First-principles data

freestanding ZrO2 membrane with (100) faces and 6 cation layers, derived from the monoclinic P21/c polymorph, adsorbate density 2 NH3/28 Å² on each face | r2SCAN+rVV10 (remark: the same calculation in HSE06 missed its lab check; sensitive to the arrangement of H; the k-mesh can miss a band edge) | ionisation energy (from the bulk band edge, mean of both faces): 4.50 eV
free-standing Hf0.5Zr0.5O2 slab (parent phase: polar orthorhombic Pca21, orientation: (101), cation layers: 12), polarization along the c axis, alternating Hf/Zr layers, bare surfaces | one-shot HSE06 on r2SCAN+rVV10 orbitals and geometries (remark: this method missed its lab check; it may have no barrier to the lower form; only metastable; the k-mesh can miss a band edge) | ionisation energy (from the bulk band edge, polarization's positive face): 5.74 eV | ionisation energy (from the bulk band edge, polarization's negative face): 9.09 eV
freestanding HfO2 membrane with (100) faces and 6 cation layers, derived from the monoclinic P21/c polymorph, 2 O removed per 27 Å² of each surface, with 2 F added in place of each | HSE06 on r2SCAN+rVV10 geometries (remark: this method missed its lab check; the k-mesh can miss a band edge) | ionisation energy (from the bulk band edge, mean of both faces): 8.29 eV